At the revPBE level, ThOS [P4/nmm] shows a ΔHf of -2.89 eV per atom.
At the PBE+D3 level, Nb3Se5Cl7 [P21/m] shows a ΔHf of -1.05 eV per atom.